First-principles data

At the r2SCAN level, rhombohedral HfO6Sr4 (R-3c, rhombohedral) shows a volume per atom of 15.7 Å³ per atom.
According to r2SCAN, a neutral vacancy on the O sublattice in monoclinic In3O17Ti8 (C2/m, monoclinic) (O-rich) has a defect formation enthalpy ΔHf of 4.97 eV.
According to optB86b-vdW, monoclinic Ga3STe2 (C2/m, monoclinic) has a formation energy per atom of -0.42 eV per atom.
According to r2SCAN, Cu2Sb-type AlGeMn (P4/nmm, tetragonal) has a Wulff-shape surface energy Σγ_hkl A_hkl/ΣA_hkl of 1.25 J/m², a relative area of the most exposed facet family in the Wulff construction of 53 %, a particle flatness (Wulff model) of 1, a particle elongation (Gibbs–Wulff construction) of 1.09, a Wulff shape sphericity Ψ of 0.93 and a formation energy at a particle size of 5 nm of -0.047 eV per atom.
According to r2SCAN, monoclinic As2S8Sc7SrY2 (C2/m, monoclinic) has a formation energy per atom of -2.05 eV per atom.
At the r2SCAN level, Mn3Fe9Co (P1) shows a maximum atomic magnetic moment μ_max of 3.26 μ_B, a magnetization of 2.13 T and a magnitude of the spin polarization at the Fermi level of 28 %.
At the r2SCAN level, the (001) facet of monoclinic Be(HCO3)2 (C2/c, monoclinic) shows a VBM depth below vacuum (semi-local functional) of 8.34 eV and an electron affinity at the semilocal level of 1.41 eV.
According to PBEsol, tetragonal Al2GeHf (I4/mmm, tetragonal) has a shear modulus of 70 GPa and a Young's modulus of elasticity of 174 GPa.
At the r2SCAN+U level, a neutral vacancy on the Mn sublattice in orthorhombic Ca27Mn4O32Sn (Cmmm, orthorhombic) shows a change in net spin moment caused by a single vacancy of 5 μ_B.
At the r2SCAN level, the (11-21) surface of AlSb (P63mc) (remark: may be polar) shows a specific surface energy of 0.74 J/m².
According to r2SCAN+rVV10, orthorhombic MgN11Ni4Th6 (Immm, orthorhombic) has a density ρ of 10.28 g/cc, a decomposition energy ΔEd (compound minus competing phases) of 52 meV/atom, a cohesive energy (E_coh) of 6.38 eV per atom and a DOS at the Fermi level of 0.17 per eV per atom.
At the r2SCAN+rVV10 level, the (010) facet of orthorhombic CaHfO3 shows a specific surface energy of 1.58 J/m².
At the r2SCAN+rVV10 level, GeSi11C12 (P3m1) shows a magnetic moment per atom of 0.00 μ_B/atom.
At the r2SCAN level, the (01-15) facet of rhombohedral B2Ho2Os7Sc (R3m, rhombohedral) shows a specific surface energy of 2.47 J/m².
According to r2SCAN+rVV10, tetragonal Ca3Mg2O3Ru (P4/mmm, tetragonal) has a volume per atom of 14.7 Å³ per atom.
According to r2SCAN, orthorhombic LuN2Ti2 (Immm, orthorhombic) has a shear modulus of 129 GPa and a Young's modulus of elasticity of 310 GPa.